| Formula | Space group | Case | Method | Result |
|---|---|---|---|---|
| SnIn2Ag2 | Cm | +2% biaxial strain parallel to (100) | LDA (VWN) | density of states within about 0.2 eV of the Fermi level 0.390 states/eV per atom |
| RuBiO3 | R3m | - | TPSS | density of states within about 0.2 eV of the Fermi level 0.598 states/eV per atom |
| SnZnN2 | P-6m2 | - | r2SCAN+rVV10 | density of states within about 0.2 eV of the Fermi level 0.189 states/eV per atom |
| WC-type NbN | P-6m2 | (10-10) in-plane biaxial strain of +2.4%, no out-of-plane cell relaxation | DFT (LDA) | density of states within about 0.2 eV of the Fermi level 0.104 states/eV per atom |
| TiNbS4 | P-6m2 | strained +2.25% in shear between [11-20] and [1-100] | DFT (LDA) | density of states within about 0.2 eV of the Fermi level 0.537 states/eV per atom; energy relative to the unstrained cell 1.773 meV/atom; shear stress 1.387 GPa |
| Ta2LiAgS6 | Cmmm | at p = 1.5 GPa | rev-vdW-DF2 | density of states within about 0.2 eV of the Fermi level 0.220 states/eV per atom |
| Ga2FeMn | P4/mmm | - | MS2 | density of states within about 0.2 eV of the Fermi level 0.597 states/eV per atom; mean Fermi velocity 3.368 10⁵ m/s; spin polarisation near the Fermi level -55.05 %; largest spin moment on one atom 2.422 μB |
| ReW2 | Fmmm | (001) in-plane biaxial strain of +2%, no out-of-plane cell relaxation | DFT (LDA) | density of states within about 0.2 eV of the Fermi level 0.809 states/eV per atom; mean Fermi velocity 6.380 10⁵ m/s |